Calculated properties

We ran transition-state theory on r2SCAN+rVV10 on the reaction O-H* + Hf(NMe2)4 → O-Hf(NMe2)3* + HNMe2 (Hf(NMe2)4 = tetrakis(dimethylamido)hafnium) at a full inhibitor layer of butyltrihydroxysilane (bound by Si(nBu)(OH)3 + H* → SiC4H11O2* + H2O; 2.8 per nm²), less one molecule per cell, on OH-terminated amorphous SiO₂ (4.1 OH nm⁻²) (1.45 nm² surface unit cell, gas-phase pressure of 10 Pa) (remark: not checked against measurements; from a constrained structure, not a true saddle; one patch of a glass that a learned potential made; the slab has a lower form; with estimated vibrations) and found that its log10(k_rev/s⁻¹) at 250 °C is 2.6 and its decadic logarithm of the reaction probability per incident molecule at 250 °C is 0.0.
When a Si atom (bonded to 4 O at 1.61 to 1.63 Å; 5.8 Å into the amorphous SiO2 from the interface) in a stack of SiO₂ on the Si₃N₄ substrate is calculated with DFT-HSE06 (remark: one small model of the interface), the IAO atomic charge of silicon in the electronic ground state is 1.84 e.